Simulation summary

- As1 Cu6 S8 Sb1 in No. 6, biaxially strained by +1.2% in the (100) plane: DFT-PBE longest Cu bond length in the first coordination shell 2.352 angstrom, strain component in the direction normal to (100) -0.704 %